Simulation summary

Crystal & Space group & System & Functional & Elastic Debye temperature [K] & lab value \\
\hline
perovskite magnesium metagermanate & Pnma & - & MACE-MPA-0+D3(BJ) (machine-learned potential) & 753.8 & - \\
Hf$_2$FeCu & P4/mmm & - & DFT (r2SCAN) & 303.7 & - \\
Ba$_2$CoCuN$_2$ & Pmmm & - & PET-OMat-S (machine-learned potential) & 299.2 & - \\
ScZr$_4$In & Cmmm & - & DFT (PBEsol) & 264.5 & - \\
Cd$_2$HfZrN$_4$ & P2/m & - & hybrid DFT (HSE06) & 411.3 & - \\
LiScZrCoCu$_2$Al$_3$ & Pm & - & DFT (r2SCAN) & 393.6 & - \\
HfMnRhCo & F$\bar{4}$3m & - & DFT (PBEsol) & 315.7 & - \\
Hf$_5$In$_3$ & Cmmm & - & DFT (PBEsol) & 249.7 & - \\
Ag$_2$TiCl$_6$ & R$\bar{3}$ & - & rev-vdW-DF2 & 168.4 & - \\
hexagonal close-packed aluminium & - & - & PET-MAD-S 1.6 (machine-learned potential) & 435.3 & Al (phase not stated): Debye temperature = 428 K (limit as T approaches 0 K) \\
InAl4AsSb4 & I-4 & at 1 GPa & DFT (PBEsol) & 272.4 & - \\
Ti$_2$MoGe$_6$ & C222 & - & DFT (r2SCAN) & 508.5 & - \\
KAuH$_3$ & I4/mmm & - & DFT (r2SCAN) & 208.3 & - \\
B$_6$NP$_5$ & Pmm2 & - & PET-MAD-S 1.6 (machine-learned potential) & 1003 & - \\
Mo$_2$NbW$_5$ & Cmmm & - & DFT (PBEsol) & 400.1 & - \\
ordered TiIn$_{0.5}$Ga$_{0.5}$ & P4/mmm & - & DFT (r2SCAN) & 407.1 & - \\
Sr2MgCd3 & Cm & - & DFT (PBEsol) & 181.6 & - \\
Au$_3$Cu & Pmmn & - & MACE-MPA-0 (machine-learned potential) & 154.6 & - \\
Zr$_2$InTe$_4$ & P2/m & - & DFT (r2SCAN) & 176.6 & - \\
trigonal Pb₃SSeTe & No. 156 & - & DFT (PBEsol) & 204.5 & - \\
Ba$_2$AlGeP & P2$_1$/m & on the lattice of Ba2AlSnP & DFT (r2SCAN) & 180.1 & - \\
TaMnNiRh & I-4m2 & - & PET-OMat-S (machine-learned potential) & 343.6 & - \\
Ti3ZrRu4 & C2/m & - & DFT (PBEsol) & 459.6 & - \\
In$_4$NAs$_3$ & P3m1 & - & DFT (PBEsol) & 229.9 & - \\